DFT results

Calculations on BaSrAl4Ge4 (Cmmm) (under +3% shear between [100] and [001]) with GGA-PBEsol yield a mean distance to the nearest neighbour of 2.747 Å, a shortest distance from Ge to its first shell of neighbours of 2.590 Å and a longest distance from Ge to its first shell of neighbours of 2.615 Å.
Calculations on ZrPt2Se3Te3 (P31m) (in the unit cell of TiPt2Se3Te3) with r²SCAN+D3(BJ) yield a mean distance to the nearest neighbour of 2.606 Å and a mean distance from the Zr site to its 3 nearest neighbours of 2.603 Å.
With HSE06+D3, we obtain for SnS2 (P2_1/c) (-3% biaxial strain in (100), no Poisson relaxation) a mean distance to the nearest neighbour of 2.389 Å, a shortest distance from Sn to its first shell of neighbours of 2.380 Å and a longest distance from Sn to its first shell of neighbours of 2.413 Å.
Calculations on Bi5SbS4Te5 (P3m1) (+2% biaxial strain in the (0001) plane, other dimensions held) with HSE06+D3 yield a mean distance to the nearest neighbour of 2.936 Å, a shortest distance from Te to its first shell of neighbours of 2.977 Å and a longest distance from Te to its first shell of neighbours of 3.255 Å.
Calculations on MgCuO2 (I4mm) (on the lattice of MgSnO2) with rev-vdW-DF2 yield a mean distance to the nearest neighbour of 1.934 Å and a mean distance from the Cu site to its 4 nearest neighbours of 1.934 Å.
Calculations on Pb2Zr3O8 (C2/m) (in the unit cell of Ca2Zr3O8) with r²SCAN yield a mean distance to the nearest neighbour of 2.104 Å and a mean distance from the Pb site to its 6 nearest neighbours of 2.487 Å.
Calculations on Cd3Sn2S3Te2 (Cm) (in the unit cell of Pb3Sn2S3Te2) with GGA-PBEsol yield a mean distance to the nearest neighbour of 2.733 Å and a mean distance from the Cd site to its 6 nearest neighbours of 2.996 Å.
Calculations on 2H-ScCuO2 (under +2.4% shear between [1-100] and [11-20]) with HSE yield a mean distance to the nearest neighbour of 1.905 Å, a shortest distance from Cu to its first shell of neighbours of 1.837 Å and a longest distance from Cu to its first shell of neighbours of 1.837 Å.
With HSE, we obtain for LiLa2AgO2Se2 (P-4m2) (in the unit cell of LiLa2AgO2S2) a mean distance to the nearest neighbour of 2.480 Å and a mean distance from the Se site to its 4 nearest neighbours of 2.611 Å.
With r²SCAN, we obtain for RbCdCl3 (Pm-3m) (in the unit cell of RbMnCl3) a mean distance to the nearest neighbour of 2.723 Å and a mean distance from the Cd site to its 6 nearest neighbours of 2.514 Å.
With r²SCAN+D3(BJ), we obtain for 1T-SiTe2 (P-3m1) (+2.4% strain along the [1-100] axis, no transverse cell relaxation) a mean distance to the nearest neighbour of 2.718 Å, a shortest distance from Si to its first shell of neighbours of 2.718 Å and a longest distance from Si to its first shell of neighbours of 2.738 Å.
Calculations on Al7InAs8 (P-3m1) (on the lattice of Al7InP8) with r²SCAN yield a mean distance to the nearest neighbour of 2.518 Å and a mean distance from the As site to its 6 nearest neighbours of 2.553 Å.
With GGA-PBEsol, we obtain for Fe3Ir2Ni5 (P3m1) (+3% strain along the [0001] axis, no transverse cell relaxation) a mean distance to the nearest neighbour of 2.515 Å, a shortest distance from Ni to its first shell of neighbours of 2.481 Å and a longest distance from Ni to its first shell of neighbours of 2.614 Å.
With GGA-PBEsol, we obtain for ScCu2Co (P4/mmm) (in the unit cell of ScIr2Co) a mean distance to the nearest neighbour of 2.692 Å and a mean distance from the Cu site to its 12 nearest neighbours of 2.702 Å.
With r²SCAN+D3(BJ), we obtain for ordered VS0.8Se1.2 (P3m1) (in the unit cell of Sn5S4Se6) a mean distance to the nearest neighbour of 2.502 Å and a mean distance from the V site to its 6 nearest neighbours of 2.530 Å.
Calculations on HfTiRh6 (P4/mmm) (+2.4% biaxial strain in the (001) plane, other dimensions held) with r²SCAN yield a mean distance to the nearest neighbour of 2.747 Å, a shortest distance from Hf to its first shell of neighbours of 2.807 Å and a longest distance from Hf to its first shell of neighbours of 2.808 Å.